Ti diffusion along the coincidence interface of Ru(0001) with Si-terminated 3C-SiC(111), 4:3 heterointerface supercell, azimuthal angle 30°, misfit strain of 1.4% and 1.4% accommodated in SiC; DFT-PBEsol (remark: the same calculation in r2SCAN missed its lab check; an idealized interface); migration barrier of the Ti_Ru–V_Ru complex in the [2-1-10] direction 2.52 eV; migration barrier of the Ti_Ru–V_Ru complex in the [01-10] direction 2.52 eV; Ti interstitial/interstitialcy migration energy, [2-1-10] direction 1.80 eV; Ti interstitial/interstitialcy migration energy, [01-10] direction 1.80 eV